Simulation summary

NiCu2Zn2 in I4/mmm, #139, (107) slab, spin-unpolarized / DFT (r2SCAN) / surface energy: 1.5 J/m2